* sapphire (aluminum oxide), Zr–N defect pair (ZrAl–NO), in its lowest form at each charge: HSE06 hybrid DFT (remark: the supercell may bias an open shell's anisotropy; not checked against measurements) slope of the formation energy with tensile biaxial strain in the (001) plane (charge -1, Fermi level at the valence band top) -517 meV/%, slope of the formation energy with tensile strain under uniaxial stress along [100] (charge -1, Fermi level at the valence band top, minimum over orientations) -195 meV/%, slope of the formation energy with tensile strain under uniaxial stress along [100] (charge -1, Fermi level at the valence band top, maximum over orientations) -156 meV/%